First-principles data

Within r2SCAN meta-GGA, the (110) surface of NiGaAlO4 [Imma] is found to have an ionization potential (IP) of 5.03 eV.